amorphous In-Ga-Zn oxide (In:Ga:Zn = 2:1:3), O atom (bonded to 2 In, 1 Ga and 1 Zn at 1.92 to 2.19 Å), defect-free, quenched sample 3 | r2SCAN meta-GGA (remark: such values missed their lab check; a learned potential made the glass) | ¹⁷O quadrupole coupling constant (C_Q): 1.09 MHz | EFG tensor asymmetry: 0.83
amorphous InGaO_x (In/Ga = 1/5), O atom (bonded to 3 Ga at 1.89 to 1.90 Å), defect-free, quenched sample 4 | r2SCAN meta-GGA (remark: such values missed their lab check; a learned potential made the glass) | ¹⁷O quadrupole coupling constant (C_Q): 4.71 MHz | EFG tensor asymmetry: 0.39
amorphous InGaO_x (In/Ga = 2/1), O atom (bonded to 3 Ga; 2.76 Å from the defect) at an O vacancy holding one H (charge +1; as H on metal; the missing O was bonded to 2 In and 2 Ga; nearest metals Ga at 1.8 Å, Ga at 2.6 Å, In at 2.7 Å, Ga at 3.5 Å and Ga at 3.5 Å) | r2SCAN meta-GGA (remark: such values missed their lab check; a learned potential made the glass; includes a lasting rearrangement of the glass) | ¹⁷O quadrupole coupling constant (C_Q): 4.80 MHz | EFG tensor asymmetry: 0.10
amorphous In-Ga-Zn oxide (In:Ga:Zn = 1:3:6), O atom (bonded to 1 In, 2 Ga and 1 Zn; 3.01 Å from the defect) at an O vacancy holding one H (charge +1; as H on metal; the missing O was bonded to 2 Ga and 2 Zn; nearest metals Zn at 1.8 Å, Ga at 1.9 Å, Ga at 2.4 Å, Zn at 2.4 Å and Ga at 3.5 Å) | r2SCAN meta-GGA (remark: such values missed their lab check; a learned potential made the glass) | ¹⁷O quadrupole coupling constant (C_Q): -1.66 MHz | EFG tensor asymmetry: 0.42
amorphous InZnO_x (In/Zn = 1/5), O atom (bonded to 4 Zn; 2.73 Å from the defect) at an O vacancy holding two H (charge 0; as two H on metals; the missing O was bonded to 4 Zn; nearest metals Zn at 1.7 Å, Zn at 2.0 Å, Zn at 2.1 Å, Zn at 2.6 Å and In at 3.1 Å) | r2SCAN meta-GGA (remark: such values missed their lab check; a learned potential made the glass) | ¹⁷O quadrupole coupling constant (C_Q): 4.43 MHz | EFG tensor asymmetry: 0.20
amorphous GaZnO_x (Ga/Zn = 1/5), O atom (bonded to 1 Ga and 2 Zn at 1.81 to 1.96 Å), defect-free, quenched sample 4 | r2SCAN meta-GGA (remark: such values missed their lab check; a learned potential made the glass) | ¹⁷O quadrupole coupling constant (C_Q): 4.60 MHz | EFG tensor asymmetry: 0.88
amorphous In-Ga-Zn oxide (In:Ga:Zn = 3:2:1), O atom (bonded to 2 In and 1 Ga; 2.31 Å from the defect) at interstitial H (charge -1; as a hydroxyl; nearest metals Ga at 2.6 Å, Ga at 2.6 Å, In at 2.6 Å, Ga at 2.6 Å and In at 2.7 Å) | LAK on r2SCAN geometries (remark: such values missed their lab check; a learned potential made the glass; it may ionize in a larger cell; metals trap two of the electrons, and in HSE06 such forms are almost never as stable as charge +1) | ¹⁷O quadrupole coupling constant (C_Q): 4.61 MHz
amorphous InGaO_x (In/Ga = 1/1), O atom (bonded to 1 In and 2 Ga; 3.50 Å from the defect) at an O vacancy (charge 0; the missing O was bonded to 3 In and 1 Ga; nearest metals In at 1.7 Å, In at 2.0 Å, In at 2.4 Å, Ga at 2.4 Å and Ga at 3.4 Å) | r2SCAN meta-GGA (remark: such values missed their lab check; a learned potential made the glass) | ¹⁷O quadrupole coupling constant (C_Q): 4.99 MHz | EFG tensor asymmetry: 0.83